Simulation summary

HSE06, with r2SCAN's spin-orbit correction predicts that Si19As4 in No. 156 (wavelength: 850, thickness: 600, diameter: 5, bias: 1.2, gap: HSE06, bands: hse06) has a theoretical band gap in the photodiode of 1.00 eV.
HSE06, with r2SCAN's spin-orbit correction predicts that CoAuO2 in R-3m (wavelength: 530, thickness: 600, diameter: 10, bias: 0.5, gap: HSE06, bands: semilocal) has a theoretical band gap in the photodiode of 1.30 eV.
HSE06, with r2SCAN's spin-orbit correction and a shift set by hand gives MgSnP2 in No. 122 (wavelength: 470, thickness: 500, diameter: 20, bias: 1.2, gap: HSE06, bands: semilocal, shift: -0.2) (remark: with an input set by hand) a theoretical band gap in the photodiode of 1.89 eV.
HSE06, with r2SCAN's spin-orbit correction gives HgZn5Se3S3 in Pmm2 (wavelength: 405, thickness: 500, diameter: 20, bias: 1.2, gap: HSE06, bands: semilocal) a theoretical band gap in the photodiode of 1.66 eV.
HSE06, without spin-orbit coupling predicts that KTmO2 in No. 166 (wavelength: 213, thickness: 1200, diameter: 40, bias: 3, gap: HSE06, bands: semilocal) (remark: 4f levels left out) has a theoretical band gap in the photodiode of 5.66 eV.
HSE06, with r2SCAN's spin-orbit correction predicts that Ga2PSe in P-3m1 (wavelength: 430, thickness: 400, diameter: 20, bias: 0.8, gap: HSE06, bands: semilocal) has a theoretical band gap in the photodiode of 1.39 eV.
HSE06, with r2SCAN's spin-orbit correction predicts that In3As2P in No. 156 (wavelength: 850, thickness: 1500, diameter: 30, bias: 3, gap: HSE06, bands: hse06) has a theoretical band gap in the photodiode of 0.58 eV.
HSE06, with r2SCAN's spin-orbit correction predicts that Rh2Sn3S3 in R-3 (wavelength: 980, thickness: 1500, diameter: 20, bias: 2, gap: HSE06, bands: hse06) has a theoretical band gap in the photodiode of 1.01 eV.